First-principles data

Q: What does PBEsol on r2SCAN geometries give for an extra Sn atom in amorphous TiB2 (relaxed from the largest voids, mean over sites) (remark: the same calculation in r2SCAN missed its lab check; a learned potential made the glass; an estimate, as the glass settled further at some sites; the glass settled further at some sites; single hops understate the barrier to diffusion)?
A: The E_sol at the TS of the minimum-barrier hop (vs. bulk Sn) is 4.38 eV.

Q: What does r2SCAN meta-GGA give for interstitial Y in amorphous Ni55W45 (inserted into the largest voids, then relaxed, average over sites) (remark: not checked against measurements; a learned potential made the glass; other atoms move most in some hops)?
A: The E_sol at the TS of the minimum-barrier hop (vs. bulk Y) is 3.11 eV.

Task: estimate the PBEsol on r2SCAN geometries result for an extra Au atom in amorphous Ni55W45 (relaxed from the largest voids, mean over sites) (remark: not checked against measurements; a learned potential made the glass; other atoms move most in some hops).
Answer: E_sol at the TS of the minimum-barrier hop (vs. bulk Au) 2.92 eV